{"compound": "rhombohedral Li8TaNb7O24", "space_group": "R3", "system": "(10-10) face, top layer 4 O, then Li4TaNb3O4, from the bulk band edges", "method": "r²SCAN", "conduction band minimum below the vacuum level [eV]": 4.31}
{"compound": "tetragonal Zr9Pt11", "space_group": "I4/m", "system": "(100) face, top layer ZrPt (out of ZrPt3), then Zr", "method": "r²SCAN", "work function φ [eV]": 3.71}
{"compound": "monoclinic C2H4LiO5P", "space_group": "P2_1/c", "system": "(010) face, top layer H, then Li", "method": "r2SCAN+rVV10", "direction-averaged surface stress (tensile positive) [N/m]": 0.0}
{"compound": "α-quartz SiO2", "space_group": "P3221", "system": "Al on Si's site next to C on Si's site", "method": "r²SCAN", "(+/0) defect level above the top of the valence band [eV]": 0.03, "(0/-) defect level above the top of the valence band [eV]": 1.26}
{"compound": "cubic yttrium gallium garnet (Y3Ga5O12)", "space_group": "Ia-3d", "system": "point defect H_i", "method": "HSE06", "(+/-) defect level above the top of the valence band [eV]": 4.49, "(+/-) defect level below the bottom of the conduction band [eV]": 0.86}
{"compound": "scheelite hafnium germanate", "system": "point defect O_i", "method": "r2SCAN with HSE06 band edges", "unpaired electron number in the q = +2 state": 0.00, "unpaired electron number in the q = +1 state": 1, "unpaired electron number in the q = 0 state": 0.00, "unpaired electron number in the q = -2 state": 0.00}
{"compound": "triclinic barium pyrosulfate (BaS2O7)", "space_group": "P-1", "system": "point defect N_O, site 2i at 0.17 0.52 0.83", "method": "HSE06", "(+/0) defect level above the top of the valence band [eV]": 0.51, "(+/0) defect level below the bottom of the conduction band [eV]": 6.52, "(0/-) defect level above the top of the valence band [eV]": 2.41, "(0/-) defect level below the bottom of the conduction band [eV]": 4.61}
{"compound": "monoclinic DyMoO4Cl", "space_group": "C2/m", "system": "point defect V_O, site 4i at 0.46 0 0.2", "method": "r2SCAN with HSE06 band edges", "remark": "further charges may be stable", "zero-phonon line for hole capture in charge state +1 [eV]": 2.40, "relaxation energy for hole capture in charge state +1 [eV]": 1.23, "mean energy of the phonons coupled to hole capture by a centre of charge +1 [meV]": 64, "lower limit of the Huang-Rhys parameter for hole capture at q = +1": 19.1, "classical activation barrier to radiationless hole capture at a centre of charge +1 [eV]": 0.28, "PL band maximum ħω_max for radiative capture of a VBM hole in charge state +1 [eV]": 1.17}